Relaxed structures from a DFT study of Al on Ga's site at the As core of the 90° Shockley partial in GaAs (F-43m)

They can include metastable forms and reference structures, such as a clean host or a free molecule. Learned potentials proposed many of the starting structures, and made any amorphous part.

The defect in the dipole's cell (AlAs288Ga287, charge -2), relaxed in r2SCAN:
576
Lattice="19.6274 -19.6999 0.0151 21.968 19.6999 -0.0305 0 0 16.0337" pbc="T T T"
As 20.424 -16.825 0.021
Ga 22.713 -15.994 0.018
As 15.673 -13.542 0.013
As 22.619 -13.535 0.014
Ga 17.992 -12.717 0.015
Ga 24.901 -12.671 0.006
As 10.982 -10.257 0.019
As 17.97 -10.254 0.013
As 24.881 -10.227 0.006
Ga 20.29 -9.434 0.013
As 20.335 -6.974 0.015
As 27.214 -6.974 0.007
Ga 29.522 -6.178 0.023
Ga 8.6 -6.117 0.018
Ga 15.707 -6.144 0.007
Ga 22.656 -6.146 0.014
As 8.508 -3.659 0.02
As 15.837 -3.687 0.004
As 22.79 -3.687 0.016
As 29.585 -3.723 0.019
Ga 3.82 -2.863 0.018
Ga 18.199 -2.871 0.013
Ga 25.121 -2.854 0.014
As 18.538 -0.427 0.015
Ga 1.13 0.419 0.042
Ga 20.864 0.416 0.008
As 35.437 2.81 0
As 21.134 2.867 0.005
As 14.35 3.001 -0.004
Ga 30.601 3.619 0.045
Ga 23.465 3.706 0.002
Ga 37.745 3.693 -0.008
Ga 16.633 3.75 0.005
As 30.6 6.109 0.008
As 16.705 6.183 0.003
As 23.577 6.162 0.001
Ga 32.941 6.948 -0.005
Ga 19 6.987 -0.001
Ga 25.907 6.981 -0.001
As 12.13 9.427 -0.006
As 19.026 9.43 -0.005
As 25.945 9.442 -0.004
Ga 14.438 10.193 0.006
Ga 21.321 10.263 -0.006
Ga 28.271 10.269 -0.003
As 14.425 12.621 0.024
As 21.289 12.715 -0.012
As 28.248 12.732 -0.011
Ga 23.589 13.545 -0.012
As 23.487 15.999 -0.018
As 3.468 -0.411 0.09
Ga 7.91 0.402 0.062
Ga 31.912 -3.021 0.152
Ga 13.88 0.618 0.278
As 32.488 -0.629 0.568
Ga 11.638 0.612 1.311
As 34.754 -0.654 1.692
Ga 12.181 -6.055 1.947
As 12.244 -3.571 1.857
As 10.962 2.933 1.9
As 16.96 -16.835 2.025
Ga 19.263 -15.995 2.027
As 19.158 -13.54 2.02
As 26.043 -13.496 1.995
Ga 14.46 -12.759 2.019
Ga 21.465 -12.715 2.017
As 14.465 -10.271 2.012
As 21.442 -10.258 2.015
As 28.306 -10.241 1.996
Ga 30.611 -9.477 2.012
Ga 9.819 -9.396 2.028
Ga 16.798 -9.44 2.019
Ga 23.745 -9.42 2.015
As 16.845 -6.97 2.025
As 23.789 -6.968 2.016
As 30.609 -7.048 2.024
As 9.832 -6.901 2.017
Ga 19.184 -6.154 2.02
Ga 26.098 -6.145 2.014
As 5.033 -3.668 2.029
As 19.32 -3.694 2.027
As 26.218 -3.69 2.02
Ga 35.137 -3.072 1.963
Ga 21.664 -2.857 2.017
Ga 28.536 -2.884 2.041
Ga 14.686 -2.813 1.986
As 21.996 -0.41 2.006
As 28.907 -0.438 2.042
Ga 17.495 0.408 2.038
Ga 24.367 0.423 1.972
Ga 39.267 0.408 1.997
As 4.235 2.876 2.006
As 17.709 2.866 2.008
As 24.627 2.876 1.993
Ga 34.133 3.551 2.009
Ga 20.012 3.696 2.01
Ga 26.994 3.678 1.994
Ga 6.487 3.761 1.967
Ga 13.204 3.822 1.973
As 27.079 6.15 1.994
As 34.097 6.061 1.993
As 13.265 6.24 2.003
As 20.124 6.151 2.005
Ga 8.699 7.026 1.952
Ga 15.572 6.981 2.009
Ga 22.432 6.986 2.005
Ga 29.426 6.965 2.01
As 15.583 9.412 2.015
As 22.472 9.443 2.001
As 29.457 9.447 1.998
Ga 17.875 10.23 1.999
Ga 24.787 10.273 2
As 17.843 12.67 1.99
As 24.765 12.733 1.996
Ga 20.121 13.521 1.991
Ga 27.082 13.571 1.999
As 20.017 15.971 1.979
Ga 22.291 16.816 1.981
As 21.965 19.271 1.993
Ga 32.919 -6.336 2.067
As 32.903 -3.933 2.146
Ga 7.351 -2.79 2.068
As 15.205 -0.401 2.065
Ga 4.657 0.427 2.077
As 31.692 2.806 2.101
As 7.04 -0.335 2.21
Ga 31.227 0.388 2.379
As 11.753 -0.362 3.639
Ga 11.194 -2.752 3.917
As 38.046 -0.448 3.925
Al 35.593 0.283 3.915
Ga 9.852 3.808 3.929
As 9.842 6.239 3.946
As 20.433 -16.826 4.024
Ga 22.723 -15.99 4.027
As 15.643 -13.585 4.02
As 22.618 -13.536 4.02
Ga 17.968 -12.744 4.022
Ga 24.91 -12.702 4.014
As 10.979 -10.276 4.027
As 17.96 -10.278 4.018
As 24.881 -10.249 4.015
Ga 13.299 -9.402 4.009
Ga 20.282 -9.448 4.018
Ga 27.179 -9.429 4.006
As 20.334 -6.988 4.018
As 27.204 -6.984 4.018
As 13.325 -6.908 3.987
Ga 29.511 -6.201 4.031
Ga 15.68 -6.118 4.026
Ga 22.651 -6.148 4.017
Ga 8.677 -6.004 4.028
As 29.579 -3.76 4.046
As 36.254 -3.804 4.004
As 22.787 -3.692 4.017
As 15.781 -3.649 4.036
As 8.705 -3.495 4.034
Ga 3.788 -2.876 4.021
Ga 18.164 -2.855 4.024
Ga 25.111 -2.856 4.02
As 3.445 -0.421 4.024
As 25.415 -0.407 4.01
Ga 1.121 0.416 4.008
Ga 20.865 0.416 4.028
Ga 27.75 0.43 4.014
As 35.348 2.755 3.999
As 14.278 2.87 3.961
As 21.146 2.868 4.008
As 28.117 2.872 4.024
As 7.57 3.002 3.995
Ga 37.686 3.644 3.99
Ga 16.575 3.681 4.006
Ga 23.479 3.702 4.003
As 16.678 6.134 4.013
As 30.568 6.14 4.035
As 23.591 6.164 4.003
Ga 32.928 6.923 4.008
Ga 12.133 7.024 4.005
Ga 18.978 6.959 4.009
Ga 25.923 6.99 4.001
As 12.129 9.448 4.009
As 19.011 9.41 4.006
As 25.968 9.46 3.999
Ga 14.444 10.19 4.029
Ga 21.308 10.248 4.004
Ga 28.3 10.304 4.003
As 21.275 12.702 3.998
As 28.309 12.788 3.997
Ga 16.698 13.463 3.999
Ga 23.574 13.532 3.996
As 23.463 15.986 3.988
Ga 18.855 16.814 3.974
Ga 31.866 -2.956 4.146
As 18.516 -0.411 4.08
Ga 14.051 0.395 4.053
Ga 30.51 3.671 4.084
As 14.43 12.607 4.054
As 32.349 -0.581 4.322
Ga 8.076 0.614 4.294
Ga 10.312 0.605 5.333
Ga 39.221 0.39 5.936
As 10.937 2.93 5.91
As 16.937 -16.848 6.017
Ga 19.247 -16.01 6.022
As 19.149 -13.55 6.025
As 26.04 -13.497 6.03
Ga 14.443 -12.775 6.02
Ga 21.458 -12.723 6.024
As 14.458 -10.285 6.007
As 21.434 -10.264 6.023
As 28.308 -10.25 6.006
Ga 16.791 -9.455 6.018
Ga 30.608 -9.467 6.025
Ga 9.817 -9.402 6.029
Ga 23.738 -9.426 6.015
As 16.846 -6.987 6.014
As 23.777 -6.973 6.022
As 30.61 -7.042 6.035
As 9.83 -6.907 6.029
Ga 19.181 -6.166 6.018
Ga 26.086 -6.15 6.021
Ga 12.176 -6.059 6.01
As 5.007 -3.698 6.014
As 19.316 -3.708 6.015
As 26.194 -3.698 6.03
As 12.232 -3.57 6.009
Ga 35.139 -2.987 6.021
Ga 21.655 -2.87 6.016
Ga 28.507 -2.885 6.041
Ga 7.312 -2.811 6.016
As 34.777 -0.593 6.007
As 21.972 -0.422 6.021
As 28.805 -0.441 6.036
Ga 24.29 0.435 6.005
As 4.23 2.879 6.017
As 17.689 2.859 6.016
As 24.601 2.883 6.018
Ga 34.09 3.51 6.024
Ga 13.228 3.718 5.975
Ga 20.008 3.681 6.011
Ga 26.956 3.708 6.023
Ga 6.492 3.762 6.023
As 34.083 6.033 6.008
As 20.121 6.14 6.011
As 13.254 6.167 5.994
As 27.064 6.17 6.018
Ga 8.704 7.012 5.966
Ga 15.554 6.959 6.018
Ga 22.433 6.972 6.008
Ga 29.41 6.98 6.038
As 15.576 9.397 6.034
As 22.47 9.431 6.005
As 29.45 9.457 6.017
Ga 17.869 10.223 6.011
Ga 24.784 10.257 6.004
As 17.838 12.665 6.009
As 24.755 12.716 5.997
Ga 20.116 13.526 5.999
Ga 27.069 13.548 5.995
As 20.012 15.979 5.984
Ga 22.288 16.824 5.99
As 21.966 19.281 5.976
Ga 32.913 -6.295 6.071
As 32.904 -3.89 6.125
Ga 14.643 -2.786 6.062
As 6.757 -0.4 6.096
Ga 4.476 0.415 6.057
Ga 17.321 0.414 6.079
As 31.651 2.761 6.08
As 14.927 -0.334 6.204
Ga 31.166 0.303 6.218
As 10.203 -0.386 7.64
Ga 10.82 -2.776 7.916
Ga 9.868 3.778 7.93
As 20.421 -16.83 8.027
Ga 22.71 -15.998 8.029
As 15.652 -13.563 8.025
As 22.615 -13.54 8.027
Ga 17.974 -12.73 8.028
Ga 24.897 -12.677 8.021
As 10.973 -10.277 8.034
As 17.957 -10.267 8.027
As 24.873 -10.235 8.022
Ga 13.303 -9.437 8.013
Ga 20.279 -9.444 8.026
Ga 27.176 -9.431 8.009
As 13.353 -6.958 7.992
As 20.321 -6.985 8.028
As 27.197 -6.989 8.022
Ga 15.701 -6.151 8.02
Ga 22.639 -6.154 8.026
Ga 29.501 -6.205 8.034
Ga 8.6 -6.118 8.034
As 29.563 -3.767 8.041
As 36.245 -3.806 8.033
As 8.509 -3.66 8.036
As 15.831 -3.693 8.017
As 22.758 -3.698 8.028
Ga 3.816 -2.864 8.03
Ga 18.192 -2.877 8.024
Ga 25.076 -2.861 8.023
As 38.196 -0.456 7.976
As 18.528 -0.432 8.024
As 25.349 -0.409 8.023
Ga 35.848 0.31 8.011
Ga 1.115 0.412 8.034
Ga 20.849 0.415 8.013
Ga 27.672 0.426 7.989
As 35.391 2.765 8.005
As 7.626 2.883 8.002
As 21.131 2.865 8.022
As 28.095 2.862 8.032
As 14.354 3 8.012
Ga 16.638 3.746 8.022
Ga 23.462 3.703 8.025
Ga 37.698 3.671 7.992
As 30.565 6.111 8.046
As 9.837 6.212 7.965
As 16.709 6.18 8.023
As 23.577 6.16 8.02
Ga 32.917 6.92 8.01
Ga 12.135 6.991 7.994
Ga 19.003 6.986 8.017
Ga 25.906 6.981 8.026
As 12.132 9.42 8.001
As 19.026 9.43 8.016
As 25.945 9.442 8.016
Ga 14.432 10.209 8.038
Ga 21.322 10.262 8.01
Ga 28.271 10.264 8.025
As 21.286 12.714 8.002
As 28.249 12.729 8.009
Ga 16.69 13.465 8.017
Ga 23.586 13.543 8.002
As 23.484 15.996 7.991
Ga 18.856 16.791 7.995
Ga 31.852 -2.971 8.129
As 3.458 -0.414 8.096
Ga 7.912 0.401 8.076
Ga 30.501 3.626 8.075
As 14.408 12.639 8.071
As 32.219 -0.577 8.278
Ga 13.887 0.617 8.293
Ga 11.642 0.611 9.327
As 12.244 -3.573 9.873
As 34.655 -0.537 9.911
As 10.963 2.934 9.917
As 16.959 -16.834 10.017
Ga 19.261 -15.998 10.028
As 19.157 -13.542 10.029
As 26.043 -13.5 10.009
Ga 14.452 -12.766 10.032
Ga 21.462 -12.72 10.029
As 14.459 -10.277 10.026
As 21.433 -10.264 10.028
As 28.309 -10.246 10.008
Ga 30.621 -9.489 10.019
Ga 9.816 -9.4 10.043
Ga 16.793 -9.445 10.034
Ga 23.736 -9.432 10.029
As 30.618 -7.065 10.023
As 16.838 -6.974 10.04
As 23.768 -6.981 10.029
As 9.831 -6.904 10.033
Ga 19.175 -6.16 10.036
Ga 26.074 -6.168 10.024
Ga 12.18 -6.057 9.961
As 5.033 -3.666 10.042
As 19.303 -3.7 10.044
As 26.165 -3.716 10.024
Ga 21.64 -2.864 10.035
Ga 28.469 -2.915 10.027
Ga 35.131 -2.916 10.02
Ga 14.687 -2.815 10.002
As 28.716 -0.462 9.983
As 21.916 -0.413 10.044
Ga 24.247 0.435 10.026
Ga 39.289 0.411 9.979
As 4.234 2.874 10.018
As 17.71 2.86 10.027
As 24.602 2.879 10.035
Ga 34.134 3.529 10.011
Ga 20.014 3.69 10.031
Ga 26.971 3.692 10.048
Ga 6.487 3.759 9.98
Ga 13.206 3.823 9.99
As 34.087 6.046 10.008
As 20.126 6.146 10.023
As 13.265 6.242 10.02
As 27.069 6.157 10.035
Ga 8.701 7.023 9.965
Ga 15.572 6.982 10.027
Ga 22.433 6.984 10.025
As 15.584 9.414 10.035
As 22.474 9.442 10.017
As 29.457 9.437 10.031
Ga 17.876 10.233 10.023
Ga 24.787 10.274 10.019
As 17.844 12.673 10.02
As 24.766 12.734 10.01
Ga 20.124 13.52 10.008
Ga 27.083 13.573 10.016
As 20.024 15.969 9.995
Ga 22.297 16.812 9.994
As 21.981 19.268 9.997
Ga 32.897 -6.24 10.096
Ga 7.352 -2.79 10.082
As 15.208 -0.403 10.085
Ga 4.655 0.427 10.082
Ga 17.499 0.403 10.058
As 31.683 2.737 10.087
Ga 29.423 6.949 10.059
As 32.876 -3.81 10.164
As 7.039 -0.335 10.222
Ga 31.049 0.313 10.223
As 11.754 -0.361 11.656
Ga 35.839 0.391 11.849
Ga 11.194 -2.752 11.933
Ga 9.852 3.81 11.946
As 20.429 -16.826 12.033
Ga 22.72 -15.995 12.039
As 15.674 -13.549 12.031
As 22.612 -13.544 12.034
Ga 17.992 -12.723 12.033
Ga 24.903 -12.717 12.028
As 10.979 -10.272 12.041
As 17.97 -10.263 12.033
As 24.865 -10.271 12.029
Ga 27.161 -9.467 12.019
Ga 13.302 -9.399 12.022
Ga 20.288 -9.443 12.033
As 20.33 -6.985 12.035
As 27.164 -7.036 12.027
As 13.324 -6.906 12.003
Ga 29.475 -6.314 12.024
Ga 22.644 -6.152 12.033
Ga 15.681 -6.117 12.043
Ga 8.678 -6.004 12.043
As 29.474 -3.904 12.012
As 36.257 -3.766 12.017
As 22.766 -3.698 12.034
As 8.705 -3.494 12.049
Ga 3.795 -2.873 12.035
Ga 18.162 -2.857 12.049
Ga 25.082 -2.87 12.029
As 3.456 -0.419 12.036
As 25.343 -0.418 12.027
As 38.195 -0.432 11.971
Ga 1.137 0.421 12.013
Ga 27.657 0.395 11.97
As 28.139 2.828 12.048
As 35.425 2.833 12.003
As 14.277 2.87 11.979
As 21.139 2.867 12.038
As 7.568 3.003 12.011
Ga 16.574 3.676 12.023
Ga 23.468 3.708 12.037
Ga 37.742 3.69 11.991
As 16.679 6.129 12.027
As 9.843 6.241 11.963
As 23.587 6.169 12.03
Ga 32.935 6.928 12.017
Ga 12.134 7.027 12.022
Ga 18.979 6.952 12.025
Ga 25.917 6.999 12.032
As 19.016 9.402 12.02
As 12.13 9.453 12.027
As 25.967 9.468 12.023
Ga 14.44 10.212 12.038
Ga 21.311 10.247 12.02
Ga 28.3 10.308 12.025
As 21.282 12.701 12.011
As 28.309 12.792 12.015
Ga 16.698 13.492 12.02
Ga 23.579 13.534 12.011
As 23.471 15.987 12.002
Ga 18.876 16.814 11.994
As 15.779 -3.649 12.055
As 18.503 -0.412 12.115
Ga 14.052 0.395 12.072
Ga 20.844 0.417 12.08
Ga 30.579 3.572 12.103
As 30.592 6.076 12.07
As 14.426 12.64 12.056
Ga 31.699 -3.031 12.18
Ga 8.073 0.615 12.308
As 31.196 -0.627 12.644
Ga 10.31 0.605 13.349
As 28.93 -0.6 13.801
As 34.87 -0.47 13.885
As 10.934 2.93 13.927
As 16.96 -16.827 14.037
Ga 19.265 -15.998 14.042
As 19.159 -13.541 14.042
As 26.039 -13.497 14.047
Ga 14.502 -12.714 14.035
Ga 21.465 -12.721 14.042
As 21.434 -10.264 14.04
As 14.484 -10.242 14.025
As 28.31 -10.249 14.024
Ga 30.613 -9.465 14.048
Ga 9.818 -9.399 14.044
Ga 16.814 -9.429 14.037
Ga 23.736 -9.435 14.033
As 16.858 -6.968 14.033
As 23.767 -6.985 14.038
As 9.83 -6.905 14.046
Ga 19.193 -6.155 14.04
Ga 26.075 -6.184 14.035
Ga 12.177 -6.057 14.027
As 5.007 -3.693 14.032
As 19.326 -3.7 14.039
As 26.156 -3.738 14.037
As 12.231 -3.569 14.027
Ga 28.464 -3 14.004
Ga 21.665 -2.865 14.045
Ga 35.108 -2.935 14.001
Ga 7.313 -2.809 14.033
Ga 39.319 0.422 13.972
As 4.225 2.881 14.035
As 17.684 2.859 14.037
As 24.617 2.883 14.04
Ga 13.225 3.72 13.992
Ga 20 3.683 14.034
Ga 26.98 3.694 14.026
Ga 34.243 3.669 14.035
Ga 6.49 3.762 14.041
As 20.117 6.14 14.031
As 34.151 6.14 14.022
As 13.251 6.17 14.013
As 27.074 6.16 14.034
Ga 8.705 7.013 13.985
Ga 15.553 6.957 14.027
Ga 22.427 6.978 14.029
Ga 29.424 6.965 14.045
As 15.578 9.395 14.034
As 22.469 9.435 14.025
As 29.456 9.448 14.03
Ga 17.873 10.216 14.02
Ga 24.781 10.265 14.023
As 17.853 12.658 14.007
As 24.756 12.722 14.016
Ga 20.129 13.523 14.013
Ga 27.07 13.554 14.012
As 20.033 15.977 13.999
Ga 22.308 16.823 14.007
As 22.029 19.284 14.002
As 30.613 -7.037 14.053
Ga 32.916 -6.279 14.077
As 32.89 -3.851 14.12
Ga 14.642 -2.785 14.082
As 6.756 -0.398 14.114
As 21.995 -0.418 14.06
Ga 4.475 0.418 14.077
Ga 17.314 0.414 14.108
Ga 24.323 0.434 14.056
As 31.914 2.801 14.123
As 14.922 -0.334 14.226
Ga 32.615 0.407 14.337
As 10.2 -0.386 15.658
Ga 10.819 -2.775 15.933
Ga 35.959 0.371 15.875
Ga 9.866 3.779 15.948
Ga 13.314 -9.423 16.034
Ga 27.185 -9.42 16.028
As 13.358 -6.947 16.011
As 36.262 -3.811 15.981
As 25.551 -0.414 15.993
As 38.261 -0.442 15.984
Ga 27.972 0.416 15.987
As 7.623 2.884 16.021
As 28.192 2.865 16.007
As 9.835 6.214 15.985
Ga 12.132 6.995 16.015
Ga 16.705 13.453 16.004
Ga 18.873 16.793 16
